Simulation summary

ordered Ge0.5Si2.5N4 [#82]
functional: r2SCAN
formation energy: -1.00 eV/atom